First-principles data

Tl₂UBr₂Cl₄ in C2/m by r2SCAN+U → sizes of spin moments (with spin-orbit coupling, U) 1.76 μB, net spin moment (with spin-orbit coupling) 1.90 μB per formula unit
RuRh₂Pt₉ in P4/mmm by r²SCAN → sizes of spin moments (with spin-orbit coupling, Ru) 1.53 μB, sizes of spin moments (with spin-orbit coupling, Rh) 0.05 μB
BiMnS₂Cl in Pnma by r²SCAN → sizes of spin moments (with spin-orbit coupling, Mn) 4.34 μB
Ac2NiOsO8 in P-1 by r2SCAN+U → sizes of spin moments (with spin-orbit coupling, Ni) 1.51 μB
BiNiCrO5 in P-1 by r2SCAN+U → sizes of spin moments (with spin-orbit coupling, Ni) 1.68 μB, sizes of spin moments (with spin-orbit coupling, Cr) 0.74 μB, net spin moment (with spin-orbit coupling) 1.00 μB per formula unit
PaP₂O₇ in P2₁2₁2₁ by r²SCAN → sizes of spin moments (with spin-orbit coupling, Pa) 0.75 μB, net spin moment (with spin-orbit coupling) 0.94 μB per formula unit
NpHS in P6̄m2 by r²SCAN → sizes of spin moments (with spin-orbit coupling, Np) 3.05 μB
Ni4Pt in I4/m by r²SCAN → sizes of spin moments (with spin-orbit coupling, Ni) 0.85 μB, sizes of spin moments (with spin-orbit coupling, Pt) 0.39 μB, net spin moment (with spin-orbit coupling) 3.50 μB per formula unit